With HSE06 + SOC, we obtain for valence-band holes in Ca2TiSnSi2O10 in P-1 a 600 K Seebeck coefficient when doped to 1e+18 carriers per cubic centimeter of 796 μV K⁻¹, a 600 K Seebeck coefficient when doped to 1e+19 carriers per cubic centimeter of 597 μV K⁻¹, a 600 K Seebeck coefficient when doped to 1e+20 carriers per cubic centimeter of 399 μV K⁻¹ and a 600 K Seebeck coefficient when doped to 1e+21 carriers per cubic centimeter of 199 μV K⁻¹.